YCu₃O₆ (R3̄m, #166), no spin; r2SCAN+rVV10; calculated density 5.39 g cm⁻³; cohesion energy 4.69 eV/atom
Li₂BC (R3m, #160); DFT (r2SCAN); calculated density 1.53 g cm⁻³; energy above the convex hull of competing phases 13 meV per atom; cohesion energy 4.56 eV/atom; density of states at the Fermi level 0.14 per eV per atom
NiTe2 (C2/c), no spin; r2SCAN+rVV10; calculated density 6.08 g cm⁻³; cohesion energy 3.33 eV/atom; vs measured: NiTe2 (melonite, P-3m1): density = 7.72 g/cm³
SrAgSn (P6₃/mmc, #194); r2SCAN+rVV10; calculated density 6.19 g cm⁻³; energy above the convex hull of competing phases 73 meV per atom; cohesion energy 3.37 eV/atom; density of states at the Fermi level 0.53 per eV per atom
cesium orthophosphate (Pmmn, #59); DFT (r2SCAN); calculated density 4.67 g cm⁻³; energy above the convex hull of competing phases 14 meV per atom; cohesion energy 4.43 eV/atom
orthorhombic potassium sulfocyanide; DFT (r2SCAN); calculated density 1.92 g cm⁻³; energy above the convex hull of competing phases 34 meV per atom; cohesion energy 4.58 eV/atom; vs measured: density = 1.886 g/cm³ (orthorhombic, 287 K)
BeS₂ (I4̄2d, #122); DFT (r2SCAN); calculated density 2.35 g cm⁻³; energy above the convex hull of competing phases 221 meV per atom; cohesion energy 3.83 eV/atom
HfGeTe₄ (Cmc2₁, #36); r2SCAN+rVV10; calculated density 7.10 g cm⁻³; energy above the convex hull of competing phases -14 meV per atom; cohesion energy 3.99 eV/atom; vs measured: density = 7.35 g/cm³ (orthorhombic, 113 K, X-ray density)
K3Ta3O6(BO3)2 (P-62m); DFT (r2SCAN); calculated density 5.54 g cm⁻³; cohesion energy 6.48 eV/atom; vs measured: density = 5.61 g/cm³ (single crystal, measured density)
rock salt MoH; DFT (PBE); calculated density 9.13 g cm⁻³; energy above the convex hull of competing phases 42 meV per atom; cohesion energy 4.25 eV/atom; density of states at the Fermi level 0.51 per eV per atom
Hg₂SbF₇ (Cmcm, #63); r2SCAN+D4; calculated density 6.12 g cm⁻³; energy above the convex hull of competing phases -14 meV per atom
Ra₃Au₂ (R3̄m, #166); DFT (r2SCAN); calculated density 7.43 g cm⁻³; energy above the convex hull of competing phases 0 meV per atom; cohesion energy 2.85 eV/atom; density of states at the Fermi level 0.34 per eV per atom